crystal, case, functional, remark, ⁶⁷Zn quadrupolar coupling constant C_Q [MHz]
amorphous In-Ga-Zn oxide (In:Ga:Zn = 5:1:6), "Zn atom (bonded to 4 O; 3.21 Å from the defect) at interstitial H (charge +1; as a hydroxyl; nearest metals Zn at 2.2 Å, Zn at 2.3 Å, Zn at 2.4 Å, In at 2.8 Å and In at 2.9 Å)", HSE06 on r2SCAN geometries, "such values missed their lab check; a learned potential made the glass; the sign means little, as η is near 1", -23.1